Computed values

Task: estimate the B2GP-PLYP-D3(BJ)//ωB97X-D3(BJ) result for the gas-phase dissociative electron attachment e⁻ + ZrCpF3 → ZrCpF2 + F⁻ (remark: not checked against measurements).
Answer: thermochemical threshold energy at 0 K 3.09 eV

Task: estimate the PBE0-D3(BJ)//ωB97X-D3(BJ) result for dissociative electron attachment to gas-phase BF₂Cl yielding Cl⁻ and BF₂ (remark: not checked against measurements).
Answer: thermochemical threshold energy at 0 K 1.64 eV